DFT results

RPBE on r2SCAN geometries run on P on Ti's site in amorphous Ti35Al15N50, mean over sites (remark: not checked against measurements; a learned potential made the glass; some hops don't start from their lowest state; sites were chosen for an easy hop of the host's atom) finished: E_m into a neighbouring V_Ti = 0.90 eV
r2SCAN run on Be_Ti in a-Ti47N33O20, mean over sites (remark: not checked against measurements; a learned potential made the glass; only 2 sites gave a value; sites were chosen for an easy hop of the host's atom) finished: E_m into a neighbouring V_Ti = 0.43 eV
r2SCAN run on Bi on Ti's site in amorphous Ti47N33O20, mean over sites (remark: not checked against measurements; a learned potential made the glass; other atoms move most in some hops; some hops don't start from their lowest state; only 2 sites gave a value; sites were chosen for an easy hop of the host's atom) finished: E_m into a neighbouring V_Ti = 0.27 eV
PBEsol on r2SCAN geometries run on Sb_Ti in a-TiB2, mean over sites (remark: not checked against measurements; a learned potential made the glass; other atoms move most in some hops; some hops end in hardly any well; sites were chosen for an easy hop of the host's atom) finished: E_m into a neighbouring V_Ti = 0.86 eV
RPBE on r2SCAN geometries run on Y_Ti in a-TiB2, mean over sites (remark: not checked against measurements; a learned potential made the glass; some hops end in hardly any well; sites were chosen for an easy hop of the host's atom) finished: E_m into a neighbouring V_Ti = 1.04 eV